First-principles data

formula & system & method & remark & result \\
\hline
hydroxylated monoclinic ZrO2(001), with 7.5 bridging OH per nm² & surface O atom (bonded to 2 Zr, and to Hf of the adsorbate; 0.2 Å below the adsorbate-free surface's top heavy atom) beside the adsorbed product of the step O-H* + O-Hf(NEtMe)3* → (O)2Hf(NEtMe)2* + HNEtMe (earlier: Hf(NEtMe)4 binds at O-H and loses NEtMe as HNEtMe), coverage 0.93 per nm² & PBEsol ΔSCF on r2SCAN+rVV10 geometries & its lab check passed, but had no case like this; the product may have lower forms & O 1s binding energy (referenced to the vacuum level of the adsorbate-free surface, calibrated to one measured line) 535.74 eV; O 1s relative binding energy (substrate line set to zero) 0.61 eV \\
Mo(110) (clean surface) & C atom (in C5H4; bonded to 2 C, and to 2 Mo of the surface) of the adsorbed product of the step C5H5* → C5H4* + H* (earlier: Cp is adsorbed alone), adsorbate coverage of 0.89 per nm² & r2SCAN ΔSCF on r2SCAN+rVV10 geometries & not checked against measurements; the product may have lower forms & core-level C 1s binding-energy shift (relative to C bonded to H and 2 C in gaseous CpH, C-C 1.35 to 1.46 Å, after adding the adsorbate-free surface's work function) -1.81 eV; initial-state part of the C 1s shift (relative to C bonded to H and 2 C in gaseous CpH, C-C 1.35 to 1.46 Å, after adding the adsorbate-free surface's work function) 1.64 eV; final-state (screening) part of the C 1s shift (relative to C bonded to H and 2 C in gaseous CpH, C-C 1.35 to 1.46 Å, after adding the adsorbate-free surface's work function) -3.45 eV \\